Simulation summary

Q: What does r2SCAN give for Li3NbS4 [P-43m]?
A: The atomic volume is 28.0 Å³ per atom.

Task: estimate the r2SCAN+rVV10 result for Ca2Y2Bi3 [R-3m].
Answer: atomic volume 35.7 Å³ per atom